Compound; Space group; Theory; Principal EFG component V_zz at the Cl site [×10²¹ V/m²]; η_Q(Cl); Size of the Cl NMR quadrupolar coupling C_Q [MHz]; Highest-frequency Cl NQR line [MHz]
C₁₀H₁₅AuClOP; P1̄, no. 2; r2SCAN+rVV10; 12.5; 0.45; 24.6; 12.7